Calculated properties

monoclinic ordered CsIn0.5Ga0.5Se2 (C2) / PET-OMat-S+D3(BJ) (machine-learned potential) / E_form: -0.9 eV per atom
ScMoSnN (P63mc) / optB88-vdW (remark: doubtful: it includes the strain energy of another functional's geometry) / E_form: -0.8 eV per atom
tetragonal ordered Fe3Sn0.5Si0.5 (P4/mmm) / SOGGA11 / E_form: -0.1 eV per atom
tetragonal yttrium orthovanadate (YVO4) (P4/nbm) / TM / E_form: -3.0 eV per atom
orthorhombic WY2N4 (Fddd) / PET-MAD-S 1.6+D3(BJ) (machine-learned potential) / E_form: -1.5 eV per atom
trigonal Ti2HfS6 (P-31m) / rVV10 / E_form: -1.5 eV per atom
cubic CuPtScMg (F-43m) / LDA / E_form: -0.7 eV per atom
tetragonal Ca2Sb (P4/nmm) / r2SCAN / E_form: -0.9 eV per atom
rhombohedral V3AlO6 (R3) / SOGGA (remark: not the ground state) / E_form: -2.4 eV per atom
rhombohedral SnCdTe2 (R-3m) / MACE-MPA-0 (machine-learned potential) / E_form: -0.3 eV per atom
tetragonal MgBaGeSe4 (P4/nbm) / LDA (remark: doubtful: it includes the strain energy of another functional's geometry) / E_form: -1.1 eV per atom
rhombohedral ordered Cd0.75Hg0.25Se (R3m) / PBEsol / E_form: -0.5 eV per atom